DFT results

- amorphous Ga2O3, H atom (neighbours Ga at 1.65 Å (which has 4 O), Ga at 1.73 Å (4 O); nearest O at 2.40 and 2.47 Å) at an O vacancy holding one H (charge +1; as H on metal; the missing O was bonded to 3 Ga; nearest metals Ga at 1.7 Å, Ga at 1.8 Å, Ga at 2.4 Å, Ga at 3.0 Å and Ga at 3.1 Å): HSE06 on r2SCAN geometries (remark: such values missed their lab check, which had only other elements; a learned potential made the glass; includes a lasting rearrangement of the glass) quadrupole coupling C_Q of ²H 0.072 MHz, field-gradient asymmetry η 0.54
- amorphous InGaZnO4, O atom (bonded to 3 In and 1 Ga at 1.93 to 2.26 Å), defect-free, quenched sample 8: DFT-r2SCAN (remark: such values missed their lab check; a learned potential made the glass) quadrupole coupling C_Q of ¹⁷O -2.11 MHz, field-gradient asymmetry η 0.83